crystal, space group, case, method, remark, result
PdSe, P42/mbc, "Br on Se's site, site 16i at 0.11 0.82 0.22", hybrid DFT (HSE06), further charges may be stable, (+1/0) defect level above the top of the valence band 0.91 eV; (+1/0) defect level below the bottom of the conduction band 0.01 eV
Ta1.25Ru0.75O5, C2/c, random alloy, DFT (r2SCAN), -, mean first-shell distance R for Ta–O pairs 2.00 Å; mean first-shell distance R for Ru–O pairs 1.95 Å